Computed values

Within r²SCAN, AuMoHf₂ [P4/mmm] is found to have a G of 53.0 GPa, a Young's modulus of elasticity of 143 GPa, a Poisson coefficient of 0.35, a ρ of 14.4 g/cm3, a bulk modulus of 159 GPa and a universal anisotropy of 0.06.
Within r²SCAN, Sc4Ru2ZnSn [R-3m] is found to have a magnitude of e²qQ/h at the Zn site of 0.511 MHz, a frequency of the uppermost Zn NQR line of 0.153 MHz, a Sn-site Vzz of 0.58 ×10²¹ V/m² and a quadrupole asymmetry parameter for tin of 0.00.